DFT results

With r²SCAN+D3(BJ), we obtain for Au2N2C2SO (Pm) (+3% biaxial strain in the (001) plane) a lowest zone-centre optic mode frequency (negative when imaginary) of 44.21 cm⁻¹.